DFT results

the study of a defect in HSE06 (with r2SCAN's lattice and size correction) predicts that a vanadium-on-scandium substitution in BiSc3S6 (P2_1/m) has a HSE06 donor ionization energy of 2.19 eV, an acceptor transition level of the defect above the valence band maximum (HSE06) of 1.21 eV and an ionisation energy of the defect's deepest level with respect to the nearer band edge (HSE06) of 1.20 eV.

r2SCAN+rVV10 predicts that the (10-10) surface plane of BaAl5 (P6/mmm) has a surface energy σ of 0.96 J/m^2.

r2SCAN+rVV10 gives Sb8Se3 (R-3m) a volume of 29.3 Å³ per atom.

r2SCAN gives Y4RuCd (F-43m) a magnetic moment of 0.00 μ_B/atom.

r2SCAN gives K2Mo9Se9 (P63/m) a G of 16 GPa and a Young modulus of 39 GPa.

When AgGaSnSe4 (tetragonal) is measured, the band gap is 1.7 eV. HSE06 gives AgGaSnSe4 (I-4) a computed smallest direct band-gap energy Eg,dir of 1.86 eV and a computed band gap in the presence of spin-orbit coupling of 1.74 eV.

HSE06 gives TiNiAs (Pnma) a computed band-gap energy of 0.00 eV.

r2SCAN+U predicts that V4Mo2O13 (C2/m) has a formation energy per atom of -2.23 eV per atom.

Measurements on In0.5Ga0.5P (phase not stated) find a band gap of 1.8 eV. HSE06 gives CuAu-ordered In0.5Ga0.5P a computed band-gap energy of 1.82 eV.

r2SCAN predicts that ZrCuAl (Imma) has a D_calc of 6.20 g/cm³, a decomposition energy (negative if stable) of 17 meV/atom, an E_coh of 4.85 eV per atom and a density of states at the Fermi level of 0.51 per eV per atom.

the study of adsorption in HSE06+D4 (starting from r2SCAN's structures) gives the (010) surface plane of ordered CuTe0.75S0.25 (Pmn2_1) an adsorption energy of hydrogen from HSE06 with the D4 dispersion correction of -0.63 eV.

r2SCAN gives the (01-12) surface plane of 12R-Ba4CeMn3O12 an anion-site hydrogen adsorption energy ΔE_ads of -0.96 eV.

r2SCAN+rVV10 gives Mg2HgS3 (Cmc2_1) a weighted surface energy γ̄ (Wulff shape) of 0.627 J/m^2, a percentage area of the main crystallographic form in the equilibrium habit of 31 %, a flatness of the crystal's equilibrium form of 1.02 and an E_f of a 5 nm nanoparticle of -1.041 eV per atom.

RPBE gives the (11-20) surface plane of PdPtBi2 (P-3m1) a sulfur adsorption energy calculated with the RPBE functional of -0.21 eV.

a search for surface states (r2SCAN) predicts that HgSiN2 (Pna2_1) has a computed Eg(surface, semilocal) of 0.86 eV.

r2SCAN+U predicts that Mg6NiO8 (Fm-3m) has a bulk modulus K of 155 GPa.